Simulation summary

formula & symmetry & case & method & remark & isotropic ²⁷Al hyperfine coupling a [MHz] & axial ²⁷Al hyperfine coupling b (A∥ = a + 2b) [MHz] \\
\hline
wurtzite AlN & P6$_3$mc, #186 & yttrium substituting for aluminum next to zirconium substituting for aluminum (YAl–ZrAl), charge 0, spin 1/2, about Cs symmetry, nucleus: Al with 4 N at 1.82 to 1.91 Å, 3.29 Å from the atom with the most spin, mean of 2 alike & PBEsol on HSE06 geometries & the isotropic part lacks core polarization & 5.22 & 1.05 \\
HfZrO$_4$ & Pc, #7 & aluminum substituting for zirconium next to yttrium substituting for zirconium (AlZr–YZr), polar orthorhombic phase, Hf and Zr in alternate (001) planes, charge -1, spin 1/2, about C1 symmetry, nucleus: Al with 6 O at 1.91 to 2.01 Å, part of the defect, 1.91 Å from the atom with the most spin & PBEsol on HSE06 geometries & this charge is never the stable one; the isotropic part lacks core polarization & -24.1 & 0.81 \\
sapphire (Al$_2$O$_3$) & - & yttrium substituting for aluminum next to yttrium substituting for aluminum (YAl–YAl), charge +1, spin 1/2, about C1 symmetry, nucleus: Al with 6 O at 1.85 to 1.97 Å, 1.88 Å from the atom with the most spin & HSE06 & the isotropic part lacks core polarization & -14.6 & 0.81 \\
4H-SiC & - & aluminum substituting for silicon next to oxygen substituting for carbon (AlSi–OC), 4H polytype, charge 0, spin 1/2, on the hexagonal site of C and the quasi-cubic site of Si, about C1 symmetry, nucleus: Al with 1 O at 1.94 Å and 3 C at 1.95 to 1.97 Å, part of the defect, 3.31 Å from the atom with the most spin & DD-PBE0 on HSE06 geometries & the isotropic part lacks core polarization & 1.93 & 1.81 \\
rutile TiO$_2$ & P4$_2$/mnm, #136 & aluminum substituting for titanium next to a hydrogen interstitial defect ($\mathrm{Al_{Ti}}$–$\mathrm{H_{i}}$), charge +1, spin 1/2, about C1 symmetry, nucleus: Al with 6 O at 1.87 to 1.96 Å, part of the defect, 1.94 Å from the atom with the most spin & PBEsol on HSE06 geometries & the isotropic part lacks core polarization & -15.9 & 0.66 \\
Si2N2O & Cmc21 & Al on Si's site next to N on O's site, charge 0, spin 1, about C1 symmetry, nucleus: Al with 4 N at 1.78 to 1.88 Å, part of the defect, 1.88 Å from the atom with the most spin & PBEsol on HSE06 geometries & the isotropic part lacks core polarization & -17.8 & 0.95 \\
baddeleyite (ZrO$_2$) & - & aluminum substituting for zirconium next to nitrogen substituting for oxygen (AlZr–NO), charge +3, spin 1/2, on the O site with 3 Zr at a mean 2.09 Å, about C1 symmetry, nucleus: Al with 4 O at 1.81 to 1.89 Å and 1 N at 1.92 Å, part of the defect, 1.92 Å from the atom with the most spin & DD-PBE0 on HSE06 geometries & the isotropic part lacks core polarization & 19.0 & 3.99 \\